DFT results

With rev-vdW-DF2, we obtain for Na2AuAs (Cmcm) a density of 5.87 g/cm³ and an energy above competing phases of -73 meV/atom. With r2SCAN meta-GGA, we obtain for orthorhombic hafnium tantalum boride HfTa₄B₆ (No. 65) a ratio of the second-greatest to the greatest of the three principal plasma energies of 0.88, a share of sunlight that a flat surface absorbs of 43 %, a transmittance of daylight through a film 10 nm thick of 25 %, a plasmonic quality −ε1/ε2 at 633 nm of 0.00, a reflectance at 633 nm of 54 % and a contrast of the reflectance between polarisations at 633 nm of 4 points. Calculations on the (001) surface of TeSO4 (Cc) with r2SCAN+rVV10 yield a surface energy of 0.69 J/m². Calculations on CaCoN (P42/mmc) with r2SCAN meta-GGA (remark: without scattering by spins) yield a lattice thermal conductivity along a at 300 K by the Boltzmann equation in r2SCAN of 29.19 W/(m K), a lattice thermal conductivity along b at 300 K by the Boltzmann equation in r2SCAN of 29.19 W/(m K), a lattice thermal conductivity along c at 300 K by the Boltzmann equation in r2SCAN of 7.47 W/(m K), a mean lattice thermal conductivity with one isotope of each element at 300 K by the Boltzmann equation in r2SCAN of 22.25 W/(m K) and a lattice thermal conductivity in its best direction at 300 K by the Boltzmann equation in r2SCAN of 29.19 W/(m K). With r2SCAN with the gap of HSE06, with independent particles, we obtain for rhombohedral rubidium terbium selenide RbTbSe₂ (No. 166) a film's extinction coefficient k at 365 nm of 0.10 and a film's refractive index n at 365 nm of 2.99. With r2SCAN meta-GGA, we obtain for hexagonal intermetallic Y₉Mg₄Co (No. 194) a shear modulus of 25 GPa and a Young's modulus of 64 GPa. With vdW-DF3-opt2, we obtain for Ba2Mg (I4/mmm) a magnetic moment of 0.00 μB per atom. With strained cells' stresses (r2SCAN), we obtain for ilmenite cadmium metastannate a longitudinal modulus, as AMSET was given it of 218 GPa. With r2SCAN meta-GGA, we obtain for GdTa4O12 (Pm) a shear modulus of 71 GPa and a Young's modulus of 176 GPa. With r2SCAN+rVV10, we obtain for orthorhombic HgGeS (No. 59) a formation energy of -0.12 eV per atom. Calculations on cubic silver gold telluride Ag₃AuTe₂ (No. 214) with r2SCAN meta-GGA yield a shear modulus of 12 GPa and a Young's modulus of 32 GPa. With r2SCAN meta-GGA, we obtain for monoclinic Cu₂ZnSiTeSe₃ (No. 8) an electronic permittivity by r2SCAN of 9.10. Calculations on monoclinic silver magnesium aluminum telluride AgMgAlTe₃ (No. 8) with r2SCAN+rVV10 yield a magnetic moment of 0.00 μB per atom. With r2SCAN+rVV10, we obtain for a (10-14)-oriented surface of hexagonal intermetallic YZnSn (No. 194) a surface energy of 1.22 J/m². With r2SCAN meta-GGA, we obtain for a (10-11)-oriented surface of hexagonal iridium boride IrB₃ (No. 194) a surface energy of 1.88 J/m². With r2SCAN meta-GGA, we obtain for a (110)-oriented surface of orthorhombic Ta₃O₇F (No. 65) a surface energy of 0.74 J/m².